HSE06 on r2SCAN geometries run on C in #227, Hf substituting for C at the (111) coherent twin boundary, in the q = 0 charge state (remark: not checked against measurements) finished: segregation energy at the site closest to the fault plane (negative = bound) = -0.301 eV, ΔE_seg (most favorable site near the fault, negative = segregation favored) = -0.685 eV
r2SCAN+rVV10 on rescaled rev-vdW-DF2 geometries run on Ta in place of one Ti atom in the top plane of the Ti(0001) surface (remark: the same calculation in rev-vdW-DF2 missed its lab check on pure metals; magnetic, but relaxed without spin; reference state: magnetic, but relaxed without spin) finished: energy of segregation from the corresponding site 4.5 Å deep to this site (negative if favorable) = 0.09 eV
RPBE on rescaled rev-vdW-DF2 geometries run on Ni₂Si(100) (δ phase, Ni termination) with Ti on one top-plane Ni site, b < a < c setting (remark: the same calculation in rev-vdW-DF2 missed its lab check on pure metals) finished: energy of segregation from the corresponding site 4.4 Å deep to this site (negative if favorable) = 0.00 eV
RPBE on r2SCAN geometries run on Ir in #225, Se substituting for Ir at the (111) coherent twin boundary (remark: not checked against measurements; a lower structure may be missing) finished: segregation energy at the site closest to the fault plane (negative = bound) = -0.166 eV
HSE06 on r2SCAN geometries run on SiC in #186, substitutional N on the C site at the (4,2) single Shockley stacking fault on the (0001) plane, 6H polytype, Zhdanov stacking sequence running towards the silicon face, in the +1 charge state (remark: not checked against measurements) finished: dopant segregation energy at the site closest to the fault plane, taken from the side of the polar fault with the lower dopant energy, negative values meaning segregation is favored = 0.116 eV, minimum segregation energy over sites near the planar fault, for the side of the polar fault on which the defect has the lower energy, negative if bound to the fault = 0.017 eV
r2SCAN+rVV10 on rescaled rev-vdW-DF2 geometries run on substitutional Al at the Si site 0.6 Å below the Co/Si-terminated CoSi(100) surface (remark: the same calculation in rev-vdW-DF2 missed its lab check on pure metals; the slab may have a lower magnetic state) finished: energy of segregation from the corresponding site 4.4 Å deep to this site (negative if favorable) = 0.05 eV
RPBE on r2SCAN geometries run on Os in P63/mmc, Ti on Os's site at the I2 stacking fault on (0001) (remark: not checked against measurements) finished: segregation energy at the site closest to the fault plane (negative = bound) = -0.288 eV
RPBE on r2SCAN geometries run on Al₃Sc in #221, chromium on an aluminum site at an antiphase domain boundary lying on (111), R = 1/2[11̄0] (remark: not checked against measurements) finished: segregation energy at the site closest to the fault plane (negative = bound) = 0.070 eV, ΔE_seg (most favorable site near the fault, negative = segregation favored) = -0.392 eV